| Formula | System | Theory | Remark | ω_harm [cm⁻¹] |
|---|---|---|---|---|
| (101) surface of α-cristobalite SiO2 with 4.9 Q³ silanols/nm² | band of the bend of OH bonded to Si (mixed with the Si-O stretch of OH bonded to Si; motion of the slab's own bonds; the higher in wavenumber of 2 such; one mode per cell) at the reacting site before the step O-SiMe3* + AlMe2(OiPr) → O-AlMe(OiPr)* + SiMe4 (earlier: SiMe3(NMe2) binds at O-H and loses NMe2 as HNMe2), 1.6 nm² cell | rev-vdW-DF2 | such values missed their lab check in r2SCAN+rVV10 | 974 |